Computed values

Pb₄GeSe₃Te₂ (space group R3m) / DD-r2SCANH (remark: doubtful: the cells may differ in a second way, such as a distortion that only some of them made, so their differences needn't come from the stated change) / theoretical E_g 0.60 eV